Computed values

We ran r²SCAN+D3(BJ) on monoclinic Hf3Ti3S2Se10 (Cm) (lattice fixed to that of Hf3Zr3S2Se10) and found that its mean distance to the nearest neighbour is 2.553 Å and its mean distance from the Ti site to its 6 nearest neighbours is 2.581 Å.
When monoclinic tetrafluoroethene (P21/c) (pressure: 2 GPa) is calculated with HSE06+D3, the volume is 11 Å³ per atom.
When tetragonal WZnGa2 (I-4m2) is calculated with DFT (PBEsol), the Poisson's ratio (Hill average) is 0.243, the longitudinal speed of sound in a polycrystal is 5.202 km/s, the transverse speed of sound in a polycrystal is 3.033 km/s and the elastic Debye temperature is 410.9 K.
We ran r2SCAN meta-GGA on tetragonal TaCu (P4/mmm) and found that its formation energy is 0.1 eV per atom.
We ran HSE06+D3(BJ) on Hf2VS2Se4 (P-3m1) and found that its largest spin moment on one atom is 1.316 μB.
We ran HSE06 hybrid DFT on rhombohedral CoSnBr6 (R-3) and found that its hole mass (harmonic mean over directions) is 0.606 m_e and its largest spin moment on one atom is 2.652 μB.
We ran r2SCAN meta-GGA on tetragonal Na2ZnSiS4 (I-4) (pressure: 2 GPa) and found that its elastic constant C44 is 24.65 GPa.
When Pt2Si (I4/mmm) (+1.2% biaxial strain in the (100) plane) is calculated with PET-OMat-S (machine-learned potential), the energy relative to the unstrained cell is 2.502 meV/atom and the mean in-plane stress, positive in tension is 2.170 GPa.
When hexagonal MoNi2 (P6/mmm) is calculated with r2SCAN meta-GGA, the volume is 12 Å³ per atom.
When tetragonal In4PAsSb2 (I-42m) is calculated with HSE06 hybrid DFT, the calculated band gap is 0.4 eV.
We ran DFT (PBEsol) on tetragonal ScTa2Ga4 (I4/mmm) and found that its bulk modulus is 138 GPa.
We ran SCAN on rhombohedral GaAl2B2As5 (R3m) and found that its calculated band gap is 0.6 eV.
When rhombohedral CdAl4P4S (R3m) is calculated with DFT (PBEsol), the hole mass (harmonic mean over directions) is 0.409 m_e.
We ran WC on GaBN2 (P3m1) (-1% biaxial strain in the (0001) plane) and found that its hole mass (harmonic mean over directions) is 0.716 m_e.
We ran MACE-MPA-0 (machine-learned potential) on trigonal Pb2SeTe (P3m1) and found that its formation energy is -0.4 eV per atom.
We ran MS2 on tetragonal In4C2SSe (I-4) and found that its mean electron effective mass is 0.06 electron masses.